At the r2SCAN level, a neutral Cr-site vacancy (site 2 of 2) in ScCr₂AlS₆ (R3) (30-atom cell) shows a net spin moment of the cell of 12 μB and a largest spin moment on one atom of 2.901 μB.
According to HSE06, a Sb-on-S substitution in galena (PbS) (6.25% Sb) (remark: doubtful) has a net spin moment of the cell of 0.248 μB and a largest spin moment on one atom of 0.092 μB.
According to DSH, Pb₄S₃Se (Cmmm) has a calculated widest gap near the Fermi level of 0.591 eV and a calculated gap between filled and empty levels of 0.591 eV.
At the HSE06 level, an In-on-Al substitution in Ta₃Al₂C (P4₁32) (1 in 8) (remark: doubtful: it includes the strain energy of another functional's geometry) shows a substitution energy of 1.13 eV.